Calculated properties

At the PBEsol at r²SCAN's lattice level, a H interstitial defect next to a native O interstitial in beta-gallium oxide [#12] (charge -1, C1 but nearly Cs symmetry, local vibrational mode: the highest of 5, mainly a stretch of O-H) (remark: rough, as the stretch pulls hard on its neighbours) shows a harmonic vibrational frequency of 2757 cm-1.

At the r²SCAN+rVV10 level, the etch step (*N)2(*NH)SiF + HF(g) → (*N)2SiF2···*NH2 (HF adding across the Si-N back bond (to *NH)) on β-Si$_{3}$N$_{4}$(0001) with surface group densities of 6.0 nm⁻² for OH and 6.0 nm⁻² for NH (periodic slab with a lateral area of 1.50 nm²) (remark: the surface is metastable, as it has a lower form) shows an out-of-plane dipole change per cell at the transition state (relative to the surface before reaction, positive outwards) of -0.03 e Å and a shift in the cell's outward dipole moment in the adsorbed-product state, referenced to the surface before the step of 0.12 e Å.

At the PBE0-D3(BJ)//ωB97X-D3(BJ) level, the polar dissociation of an isolated RhCl(PF₃)₂ molecule to Rh(PF₃)₂⁺ and Cl⁻ by electron impact (remark: not checked against measurements) shows a thermodynamic threshold energy at 0 K of 7.65 eV.

According to r2SCAN, brittle cleavage along a (111) sheet of Ni solutes occupying Al lattice sites in Al (aluminum) [#225] (Ni areal density 3.63 nm⁻², i.e. 1 per 4 in-plane primitive cells, uncharged cell, interlayer spacing 2.30 Å at the cut) (remark: not checked against measurements) has a change in work of separation per Ni solute atom vs. the undoped crystal, without surface relaxation of 0.45 eV, a critical cleavage stress σ$_{c}$ for rigid separation of 16.0 GPa and a relative change in maximum cleavage stress compared with the pristine crystal of 17.2 %.